Computed values

Compound & Space group & Method & Result \\
\hline
AlAu$_6$Mn$_2$ & P4$_2$/mnm & DFT (r2SCAN) & calculated electronic band gap 0.00 eV \\
PbLiRbCl$_6$ & P312 & hybrid DFT (HSE06) & calculated electronic band gap 2.91 eV \\
C18H32Cl2CoN12O4 & P-1 & r2SCAN+rVV10 & stiffness matrix element C$_{45}$ -1.0 GPa; stiffness matrix element C$_{46}$ -0.5 GPa; stiffness matrix element C$_{56}$ 1.0 GPa \\
SnTi$_4$C$_2$ & R-3m & DFT (r2SCAN) & titanium 3d density of states at the Fermi energy per eV per titanium atom 0.66; tin 5s density of states at the Fermi energy per eV per tin atom 0.019; tin 5p density of states at the Fermi energy per eV per tin atom 0.14; carbon 2p density of states at the Fermi energy per eV per carbon atom 0.059 \\